1. wurtzite CoO(0001) with 5.7 bridging OH per nm² (a model of cobalt's native oxide), reaction [C2H3O2]* + MoCl5 → Cl* + [C2H3O2]MoCl4* at a full inhibitor layer of acetic acid (bound by AcOH + OH* → C2H3O2* + H2O; 5.7 per nm²), less one molecule per cell,, 1.40 nm² cell: optB88-vdW//r2SCAN+rVV10 (remark: not checked against measurements; from a constrained structure, not a true saddle; its electronic state is in doubt; this method nearly closes the oxide's gap) apparent activation energy relative to the separated reactants -0.67 eV, activation energy from the adsorbed state 0.84 eV
2. CaGa in #63, r2SCAN structure, axes a < c < b: GGA-PBEsol (remark: the lattice has imaginary phonons at 295 K in one or more functionals) ballistic conductance per unit area across the (111) plane 0.496 ×10¹⁵ S/m²
3. gaseous RuBr(CO)2, name: bromodicarbonylruthenium: CCSD(T)//ωB97X-D3(BJ) (remark: not checked against measurements) vertical IP 9.35 eV, adiabatic ionization energy (AIE) 8.65 eV, vertical electron affinity (VEA) 2.70 eV, adiabatic electron affinity (EA_a) 2.96 eV, anion VDE 3.08 eV
4. the reaction acac* → CH3C(O)CHC(CH2)O* + H* on Si-terminated PtSi(011) (axes b < a < c), acac: acetylacetonate: r2SCAN+rVV10//rev-vdW-DF2 (remark: the same calculation in rev-vdW-DF2 missed its lab check) forward barrier Ea,fwd, referenced to the adsorbed reactant 0.37 eV
5. NiSi(010) (clean surface, Pnma indexing, b = shortest axis), surface Si atom (bonded to 2 Ni, and to O and N of the adsorbate; 0.3 Å above the adsorbate-free surface's top heavy atom) beside reacted NO (split into N (on Ni and Si) and O (on Si)), coverage 0.89 per nm²: r2SCAN on r2SCAN+rVV10 geometries (remark: the thin slab distorts; the surface is metastable, as it has a lower form; other products may be lower) ground-state partial charge on Si from Bader analysis 1.91 e, final-state partial charge on Si from Bader analysis, including the charge of the core hole 1.33 e
6. pseudomorphic Pd/Al(111), 1 monolayer: r2SCAN+rVV10 vacuum level relative to the Fermi level 4.56 eV, d_min between first-ML atoms and substrate Al 2.50 angstrom, absolute Hirshfeld spin moment per atom of the top layer 0.00 μ_B, d-band center of the top layer relative to the Fermi level -2.75 eV
7. Ca-Zr co-doped wurtzite Al0.75Sc0.25N with 8.33% Ca and 8.33% Zr on the cation sites, stress-free, one quasi-random Al28Sc12Zr4Ca4N48 cell: r2SCAN+rVV10 CN_eff(Al) 3.9, mean bond length at Al sites 1.910 angstrom, CN_eff(Zr) 4.0, mean bond length at Zr sites 2.069 angstrom, CN_eff(Sc) 4.0, mean bond length at Sc sites 2.094 angstrom
8. B-O bond-breaking reaction in wet etching of borosilicate glass (modeled as a B(OH)2-OSi(OH)3 cluster) by aqueous H3PO4, 2 further explicit waters, etchant at 1 mol/L, associative path: LC-ωPBE-D3(BJ)/SMD//B3LYP-D4 (remark: this method missed its lab check) Δ‡G at 25 °C (greatest increase from the reactants or any preceding local minimum) 54.1 kJ/mol, log10 of the pseudo-first-order Eyring rate constant per bond in s⁻¹ at 25 °C and 1 mol/L etchant 3.3
9. As substituting for Si at the coincidence interface of B20 CoSi(001) with Ti-terminated TiN(111), one solute atom per 1.15 nm², matched at 6:15 surface cells, rotated by 0°, TiN strained by 1.5% and -2.4%: r²SCAN (remark: not checked against measurements; an idealized interface, with no sites tried inside the TiN; the host has moments that may be an artifact; the interface was relaxed in a higher electronic state; the conductor would break within itself first) segregation energy at the TiN fracture surface relative to substitutional solute in bulk CoSi (negative if favourable) -1.51 eV
10. diamond cubic silicon in #227, O(i)-S(Si), charge +1, C1 symmetry, atom: the defect's S, with 3 Si and 1 O as neighbours: r²SCAN Einstein wavenumber ν̃_E in the stiffest direction with the remaining atoms held fixed 333 1/cm, Einstein wavenumber along the intermediate principal axis (all other atoms fixed) 263 1/cm, single-atom vibrational frequency in the softest direction with all other atoms frozen 179 1/cm
11. two H sitting in one O vacancy of amorphous In-Ga-Zn oxide having In:Ga:Zn = 2:1:1, mean over sites: r2SCAN + transition-state theory (remark: a learned potential made the glass; not checked against measurements) log10 of the lowest-barrier hop rate per second, two H on metals → one H on metal + hydroxyl, charge 0, 100 °C 1.9, log10 of the lowest-barrier hop rate per second, two H on metals → one H on metal + hydroxyl, charge 0, 250 °C 5.1, log10 of the lowest-barrier hop rate per second, two H on metals → one H on metal + hydroxyl, charge 0, 400 °C 6.9
12. (CH3)2NNH2* → CH3N(CH2)NH2* + H* on Ir(111) precovered with 11.6 F/nm², 1.03 nm² cell: harmonic transition-state theory on RPBE//rev-vdW-DF2 (remark: may be too fast, as any rise to the separated fragments isn't counted) log10 of the forward rate constant in s⁻¹ at 200 °C 8.6, log10 of the forward rate constant in s⁻¹ at 300 °C 9.3, log10 of the forward rate constant in s⁻¹ at 400 °C 9.8
13. m-zirconia, Na(i), in the growth that favours it most, with chemical potentials relative to the elements of -0.1 eV for Na: r2SCAN with HSE06 band edges (remark: a lower state may be missing; not checked against measurements) E_form at the VBM (q = +1) -1.83 eV, defect formation energy at mid-gap 0.77 eV
14. Pd2Si in P-62m, H migration by the interstitial mechanism: r2SCAN+rVV10 on rescaled r2SCAN geometries (remark: not checked against measurements) Em in the (001) plane (w/o ZPE) 0.22 eV, activation energy for migration in the (001) plane including r2SCAN zero-point energy 0.14 eV
15. amorphous InGaZnO4 of low density (5.24 g/cm³), In atom (bonded to 5 O; 3.61 Å from the defect) at an O vacancy holding one H (charge -1; as H on metal; the missing O was bonded to 1 In, 1 Ga and 1 Zn; nearest metals Ga at 1.7 Å, Zn at 1.9 Å, Zn at 2.9 Å, In at 3.2 Å and In at 3.6 Å): LAK on r2SCAN geometries (remark: such values missed their lab check, which had only other elements; a learned potential made the glass; it may ionize in a larger cell; metals trap two of the electrons, and in HSE06 such forms are almost never as stable as charge +1) ¹¹⁵In NQCC (C_Q) 224 MHz
16. an extra Na atom in porous organosilicate glass (SiCOH) with two methyl groups to three Si, mean over cells' lowest sites: PBEsol on r2SCAN geometries (remark: not checked against measurements; the glass is a bond-switching model) transition level ε(0/+) measured from the VBM 4.84 eV
17. O-enriched TiN(001)/monoclinic ZrO2(010)/TiN(001) heterostructure (O excess of 5.5 nm⁻²), Ti atom (bonded to 2 O at 1.81 to 2.21 Å and 4 N at 2.06 to 2.22 Å; 2.2 Å from the defect's centre; in the electrode's outer plane) at an N vacancy (in the electrode's outer plane) in a stack: LAK ΔSCF on r2SCAN geometries (remark: atoms' shifts narrowly missed their lab check; one small model of the interface; includes a wider rearrangement of the stack; atoms move off their sites) XPS binding-energy shift of Ti 2p from the same atom's defect-free value -0.56 eV
18. cuprite (cuprous oxide), Cr(i): HSE06 shortest Cr–O bond length, q = 0 1.96 angstrom
19. silicon (amorphous, hydrogenated, 10 at.% H, cell formula H12Si108), one N2 molecule, at one cell's lowest site, centred 2.61 Å from the nearest atom of the undisturbed glass, closest contact N to H 2.57 Å, at rest: r2SCAN+rVV10 (remark: a learned potential made the glass; for the intact gas, which may also react with the glass) net Bader charge on the molecule -0.07 e, bond length r of the molecule 1.114 angstrom, displacement of the most displaced atom of the amorphous host 0.08 angstrom, glass-network distortion energy ΔE_dist 0.01 eV
20. hexafluorobutadiene adsorbed on bare rutile SnO2(110), coverage 0.78 per nm², intact: r2SCAN+rVV10 (remark: electrons probably enter the slab's conduction band, so it's sensitive to the cell and method; a lower structure may have been missed) total Bader charge summed over the adsorbate atoms, net of nuclear charge 1.06 e, E_vac(after adsorption) − E_vac(before adsorption) -0.83 eV
21. gas-phase reaction Zr(OMe)4(PMe3) → Zr(OMe)4 + PMe3: a collision-limit estimate on ωB97M(2)//PBE0-D3(BJ) (remark: not checked against measurements) maximum possible log10 k∞ at 200 °C, k∞ in s⁻¹ 12.5
22. hydroxylated monoclinic HfO2(-111), with 2.3 terminal OH and 2.3 bridging OH per nm², reaction Hf(NMe2)4 → HfC6H18N3* + C2H6N(H)* (in which the surface's O-H bond parts, with what it took from the surface in brackets; Hf(NMe2)4 = tetrakis(dimethylamido)hafnium), 1.31 nm² cell, gas at 10 Pa: transition-state theory on HSE06-D3(BJ)//r2SCAN+rVV10 (remark: r2SCAN+rVV10 missed its lab check on sticking probabilities; with estimated vibrations) log10(r_net / s⁻¹) per site at 150 °C, competing reactions neglected -0.1, log10(r_net / s⁻¹) per site at 250 °C, competing reactions neglected 2.4, log10(r_net / s⁻¹) per site at 350 °C, competing reactions neglected 3.7, log10(r_net / s⁻¹) per site at 450 °C, competing reactions neglected 3.9
23. 4H-SiC in P63mc, vacancy of C next to a vacancy of Si, 4H polytype, charge -3, spin 1/2, on the hexagonal site of C and the quasi-cubic site of Si, about Cs symmetry, nucleus: C with 4 Si at 1.88 to 1.90 Å, 1.9 Å from the atom with the most spin, mean of 2 alike: DD-PBE0 on HSE06 geometries carbon-13 contact hyperfine coupling 13.1 MHz, anisotropic ¹³C HFC A_aniso (A∥ = A_iso + 2A_aniso) 3.23 MHz, site spin magnetisation (Voronoi-cell integration) 0.036 electrons
24. tungsten in #229, step edge parallel to [001] between (110) terraces, unreconstructed, one layer high, from the vicinal (310) surface with terraces 4.5 Å wide: RPBE on rescaled PBEsol geometries (remark: such dipoles came out smaller than the few measured ones) electric dipole moment of one repeat length of step (positive for work function change ΔΦ < 0) 0.310 D